Calculated properties

With r2SCAN+rVV10, we obtain for initially unpassivated GaN(10-10) with fluorine adsorbed to an areal density of 6.1 atoms/nm² (0.99 nm² cell) (remark: a rebuilt layer, which a real surface needn't reach) a total number of ruptured back bonds in the cell of 8. With r2SCAN+rVV10, we obtain for a gain peak (mostly the antisymmetric C-H stretch of CH3 bonded to N) in the infrared difference spectrum (after less before, reacting groups only, field normal to the surface, 20 cm-1 line width) of the step NMe2* → MeN=CH2* + H* (earlier: NMe2 is adsorbed alone) on clean Ru(0001) (1.0 nm² cell) (remark: not checked against measurements; the product may have lower forms) an IR band strength gained per cell, quoted for a single line with the same peak height of 22 km/mol. With ωB97M-V/SMD//B3LYP-D4, we obtain for the aqueous cleavage of the Si-N bond of Si(NH2)(OH)2-NH2 (a cluster model of silicon nitride) by OH⁻ with N(CH3)4⁺ (3 further explicit waters, etchant at 1 mol/L, its parts already together, associative path) (remark: this method missed its lab check) a G(reactant complex) − G(separated reactants) at 25 °C of -6.5 kJ mol⁻¹, a Gibbs energy of activation for TS1 measured from the separated reactants (Si-O formation and H transfer, 25 °C) of 48.9 kJ mol⁻¹, a free energy of intermediate 1 (adduct) at 25 °C with respect to the separated reactants of 19.0 kJ mol⁻¹, a G(TS2) − G(separated reactants) for H transfer at 25 °C of 38.8 kJ mol⁻¹, a Gibbs free energy change from the separated reactants to the second intermediate, an adduct, at 25 °C of 1.8 kJ mol⁻¹ and a relative Gibbs energy of intermediate 3 (adduct, 25 °C, separated reactants = 0) of 4.3 kJ mol⁻¹. With PBEsol ΔSCF on r2SCAN geometries, we obtain for the N_O–Ti_In complex in cubic indium oxide (charge +2, on the In site with 6 O at 2.13 to 2.23 Å, atom: Ti with 1 N at 1.93 Å and 5 O at 1.98 to 2.06 Å, part of the defect) (remark: such values missed their lab check, which had only other elements) a Ti 2p BE shift referenced to the titanium-on-indium defect with charge +1 of -0.30 eV. Calculations on antimony-doped cubic SrTiO3 (space group Pm-3m), 6.25% Ti-site substitution, 1.0×10²¹ cm⁻³ (periodic array of neutral dopants, at the undoped r2SCAN lattice, no spin-orbit coupling) with TASK on r2SCAN geometries (remark: the same calculation in HSE06 missed its lab check; forms that distort the whole host were lower) yield a Fermi energy EF above the valence-band maximum (VBM) of 3.051 eV, an electron optical effective mass of 0.796 m₀ and a bare plasma frequency ωp of 1.35 eV. With transition-state theory on HSE06//r2SCAN+rVV10 with r2SCAN+rVV10's prefactor, we obtain for the Fe adatom on single-layer 1T-ZrS2 (remark: the same calculation in r2SCAN+rVV10 missed its lab check on barriers; the program warned about an electronic state; may depend on the cell and k-mesh; assumes that the spin changes freely along the path) an adatom hop rate per path along the easy diffusion direction at 25 °C of 0.042 s⁻¹, an adatom hop rate per path along the easy diffusion direction at 100 °C of 29 s⁻¹, an adatom hop rate per path along the easy diffusion direction at 250 °C of 51000 s⁻¹ and an adatom hop rate per path along the easy diffusion direction at 400 °C of 3.2e+06 s⁻¹. Calculations on Al on Sn's site next to Ga on Sn's site in rutile SnO2 [P42/mnm] (charge -1, spin 1/2, about Cs symmetry, nucleus: Sn with 6 O at 2.06 to 2.10 Å, 3.69 Å from the atom with the most spin) with HSE06 (remark: the isotropic part lacks core polarization) yield an isotropic component of the tin-119 hyperfine tensor of 14.9 MHz and an anisotropic ¹¹⁹Sn hyperfine coupling constant b (A∥ = a + 2b) of -0.44 MHz. With r2SCAN-D4//ωB97X-D3(BJ), we obtain for the gas-phase insertion ScCl3 + SiHCl → Sc(SiHCl2)Cl2 (remark: the same calculation in ωB97M-V missed its lab check on transition metals' reaction enthalpies; a species has a lower isomer; the bond is only partly broken in the product) a reaction enthalpy ΔHr (298 K) of -144.4 kJ mol⁻¹. With PBEsol, we obtain for the band of the rock of CH3 bonded to N (the highest in wavenumber of 3 such; 3 modes per cell) at the reacting site after the step O-SiMe3* + Sn(NMe2)4 → O-Sn(NMe2)3* + SiMe3(NMe2) (earlier: SiMe3(NMe2) binds at O-H and loses NMe2 as HNMe2) on α-cristobalite SiO2(101) with 4.9 single silanols per nm² (1.6 nm² cell) (remark: not checked against measurements; the product may have lower forms; rough, from few k-points) an IR intensity per cell summed over both in-plane directions of 7.0 km/mol. Calculations on a freestanding ZrO2 membrane with (001) faces and 6 cation layers, derived from the polar oIII polymorph (Pca2_1) (polar axis c, 1×2 cell, with 2 × (OH⁻ added on the positive face and H⁺ added on the negative face), doped with 2 Sm for Zr and 1 O vacancy per 53 Å² cell, dopants in the outermost cation layer at the polarization's positive face) with PBEsol on r2SCAN+rVV10 geometries (remark: the same calculation in r2SCAN+rVV10 missed its lab check; includes a lasting rearrangement of the host; the doped film is only metastable with the dopants in the middle; includes a rearrangement of a face with the dopants in the middle) yield a Sm dopant segregation energy from the center of the film (negative favors segregation) of -0.277 eV per Sm. Calculations on the As_C–Be_C complex in carbon [Fd-3m] (charge +1, atom: C with 3 C at 1.52 to 1.54 Å and 1 As at 1.84 Å, 1.8 Å from the defect) with HSE06 ΔSCF on r2SCAN geometries (remark: such values missed their lab check; one k-point can split like atoms by about 0.3 eV) yield a ΔEB(C 1s) relative to the perfect crystal of 0.29 eV. Calculations on In diffusion by exchange with a vacancy in iridium monosilicide [Pnma] (on Si's site, paired with a vacancy of Si, axes b < a < c) with PBEsol on r2SCAN geometries (remark: not checked against measurements) yield a vacancy–solute binding energy, positive for attraction of 0.34 eV. With r2SCAN+rVV10 on rev-vdW-DF2 geometries, we obtain for an ordered monolayer of the carboxylic acid C19H38O2 (R-COOH → RCOO* + ½ H2, R = octadecyl) on clean Ta(110) (remark: this kind of calculation missed its lab check; at one density or more, a carboxylate has bent over, and binds through its carbon too) an optimal packing density among 3.72, 4.35 and 5.21 (lowest energy per molecule) of 3.72 molecules/nm². With harmonic transition-state theory on RPBE//rev-vdW-DF2, we obtain for the surface step AlH(CH3)2(ads) → AlH(CH3)(ads) + CH3(ads) on Al/Co-terminated CoAl(110) with a preadsorbed Cl coverage of 6.6 nm⁻² (0.91 nm² cell) (remark: a bond is so stretched that an adsorbate may be little more than its pieces; an adsorbed state may be short-lived; the barrier may be too high, as the path starts above the reactants' lowest state; further bonds break past the saddle) a 300 °C reverse rate constant per site at unit coverages, log10(k/s⁻¹) of 6.6. Calculations on the gas-phase reaction ZnCl2 + CH3CH(CH3)OH → Zn(CH3CH(CH3)O)Cl + HCl with PBE0-D3(BJ)//ωB97X-D3(BJ) yield a reaction enthalpy ΔHr (298 K) of 86.8 kJ mol⁻¹. Calculations on a wurtzite-phase AlN(0001) layer between two palladium (001) contacts held at the same potential (8 cation planes thick, fcc Pd strained to fit the film, abrupt single-domain model) with r2SCAN+rVV10 (remark: not checked against measurements) yield an out-of-plane E-field in the film (negative if depolarizing) of -2.7 MV/cm. Calculations on the gas-phase oxidative addition Ir(EtCp)(CO) + H2O → IrH(EtCp)(OH)(CO) with ωB97M-V//ωB97X-D3(BJ) (remark: this method missed its lab check on transition metals' reaction enthalpies; strong spin-orbit coupling is left out) yield a reaction enthalpy ΔHr (298 K) of -138.3 kJ mol⁻¹, a ΔG_rxn (100 °C, 1 bar) of -74.4 kJ mol⁻¹, a ΔG_rxn (200 °C, 1 bar) of -57.3 kJ mol⁻¹, a ΔG_rxn (300 °C, 1 bar) of -40.4 kJ mol⁻¹ and a ΔG_rxn (400 °C, 1 bar) of -23.6 kJ mol⁻¹. With rev-vdW-DF2, we obtain for the reaction SiHCl3* → SiHCl2* + Cl* on Si-terminated tetragonal MoSi2(112) precovered with 19.4 Mo per nm² (1.24 nm² cell) (remark: this method missed its lab check on clean surfaces' barriers; no saddle was found on the path; it binds differently on the clean surface; further bonds break past the saddle) a shift in the gas-referenced energy maximum of the proposed path relative to the clean surface of -1.06 eV. With r2SCAN-D4//ωB97X-D3(BJ), we obtain for the product complex of the gas-phase protolysis MoHCp(CO)3 + HCl → MoHCl(CO)3 + CpH (singlet) (remark: not checked against measurements) a H_rel (298 K, separated reactants as zero) of 58.9 kJ mol⁻¹. With HSE06 ΔSCF, we obtain for an O atom (bonded to 3 Ga at 1.93 to 2.04 Å; 3.7 Å from the defect's centre; 4.0 Å into the amorphous InGa3Zn2O8 from the other interface) at an O vacancy with added 2 H (charge +4; 6.2 Å into the amorphous InGa3Zn2O8 from the interface) in a stack of amorphous InGa3Zn2O8 with an amorphous HfO2 overlayer (remark: atoms' shifts narrowly missed their lab check; one small model of the interface; includes a wider rearrangement of the stack; atoms move off their sites; the passivant doesn't stay bonded at the defect) a defect-induced shift in the O 1s binding energy of the same atom of 1.01 eV. Calculations on W migration by the vacancy mechanism in Ni2Al3 [P-3m1] (on Ni's site, paired with a vacancy of Ni) with RPBE on r2SCAN geometries (remark: not checked against measurements) yield a vacancy–solute binding energy, positive for attraction of 0.74 eV. Calculations on heavily S-doped In2O3 (Ia-3) with 1.04% substitution on the O sublattice (4.8×10²⁰ cm⁻³) (periodic array of neutral dopants, at the undoped r2SCAN lattice, no spin-orbit coupling) with TASK on r2SCAN geometries (remark: not checked against measurements) yield a number of free carriers per dopant atom in the host bands of 0.00. Calculations on interstitial Ta in α-Al2O3 [R-3c] (net spin 1 μB at charge +2 and 2 μB at charge +1) with r2SCAN (remark: one charge is never the lowest (negative U); such energies were too low in their lab check) yield a photon energy of vertical emission on electron capture at charge +2, if radiative of 1.66 eV, a vertical electron photoionization energy of the defect in charge state +1 of 3.84 eV, a vertical PL energy, valence band hole captured by the defect at q = +1 of 3.31 eV and a vertical photoionisation energy for hole release from charge state +2 of 5.49 eV. With r2SCAN+rVV10, we obtain for monoclinic (P21/c) HfO2 with Sr on 3.12% of the cation sites, compensating vacancies on 1.56% of the O sites and uncompensated vacancies on 3.12% of the O sites (stress-free, one quasi-random Hf31SrO61 cell) an average effective coordination number of Sr of 5.1, an average bond length of Sr of 2.444 Å, an average effective coordination number of Hf of 6.4, an average bond length of Hf of 2.121 Å, an average effective coordination number of O of 3.4 and an average bond length of O of 2.124 Å. Calculations on an ordered monolayer of the phosphonic acid C12H11O3P (R-PO(OH)2 → RPO3H* + ½ H2, R = biphenyl-4-yl) on clean Co(0001) (3.17 molecules per nm², 1 per cell) with BEEF-vdW on rev-vdW-DF2 geometries (remark: not checked against measurements; uncertain by about 0.2 μB) yield a change in the ferromagnetic slab's spin magnetic moment on monolayer formation of 0.1 μB per molecule. With LAK on r2SCAN geometries, we obtain for an O atom (bonded to 2 Ga; 2.64 Å from the defect) at an O vacancy with one H 2.6 Å away (charge -1; as H on metal; the missing O was bonded to 4 Ga; the metals nearest to the vacant site are Ga at 1.5 Å, Ga at 1.8 Å, Ga at 2.3 Å, Ga at 2.3 Å and Ga at 3.3 Å) in amorphous Ga2O3 (remark: such values missed their lab check; a learned potential made the glass; metals trap two of the electrons) a ¹⁷O quadrupolar coupling constant C_Q of -5.89 MHz. With r2SCAN + a Boltzmann size-effect model, we obtain for Pd3Be [Cmcm] ((001) top surface, current along [100], single crystal with fully diffuse surfaces) (remark: not checked against measurements; its bulk resistivity comes from a calculation that missed its lab check) a ρ_film (5 nm, 295 K) of 7.38 μΩ cm, a ρ_film (10 nm, 295 K) of 5.78 μΩ cm and a ρ_film (20 nm, 295 K) of 4.82 μΩ cm. With r2SCAN, we obtain for Sr-doped monoclinic HfO2 (P21/c) with 3.12% of cation sites doped, charge-compensating O vacancies on 1.56% of O sites and uncompensated O vacancies on a further 1.56% (stress-free, one quasi-random Hf31SrO62 cell) (remark: not checked against measurements) an energy above the polar orthorhombic phase (Pca2_1) of -43.9 meV per formula unit. Calculations on a free-standing (100) film of 6 cation layers cut from non-polar orthorhombic (Pbcn) ZrO2 (indexed on a 5.0 × 5.6 × 5.2 Å cell, with 1 × (O replaced by 2 F) on each face per 29 Å² cell) with PBEsol on r2SCAN+rVV10 geometries (remark: not checked against measurements; the Pbcn crystal isn't quite a minimum) yield a surface energy σ (mean of both faces, relative to the crystal and free HF and H2O at 0 K) of 0.4 J m⁻², an energy with respect to the bulk monoclinic (P21/c) phase and isolated HF and H2O molecules at 0 K of 268.9 meV per cation and a magnitude of the vacuum-level step across the film of 0.01 eV. Calculations on an O atom (bonded to 3 In and 1 Zn; 2.59 Å from the defect) at an O vacancy (charge 0; the missing O was bonded to 2 In and 1 Zn; nearest metals Zn at 1.7 Å, In at 2.1 Å, In at 2.5 Å, Zn at 2.7 Å and In at 3.0 Å) in non-crystalline In-Zn oxide of metal composition In:Zn = 5:1 with HSE06 on r2SCAN geometries (remark: such values missed their lab check; a learned potential made the glass; it may ionize in a larger cell) yield a ¹⁷O quadrupolar coupling constant C_Q of -1.44 MHz. With r2SCAN+rVV10, we obtain for a V atom (in C6H14O3V; bonded to 3 O, and to 2 O of the surface) of the adsorbed product of the step O-H* + VO(OiPr)3 → O-VO(OiPr)2* + iPrOH on surface-hydroxylated m-HfO2(-111) (2.3 OH_t and 2.3 OH_br per nm²) (coverage 0.76 per nm²) (remark: the product may have lower forms) a minimum bond distance r_min(V–O) of 1.59 Å, a largest bond length d(V–O) of 1.89 Å, a shortest V(adsorbate)–O(surface) bond length of 1.72 Å, a d_max(V–O) to the surface of 2.17 Å and a vertical distance above the highest heavy atom of the adsorbate-free surface of 0.7 Å. With HSE06 on r2SCAN geometries, we obtain for indium arsenide [F-43m] (in shear on (110) along [1-10], other stresses relaxed) (remark: the same calculation in r2SCAN missed its lab check; another distortion may set in much earlier) an ideal shear strength (estimated at the r2SCAN peak strain) of 5.04 GPa.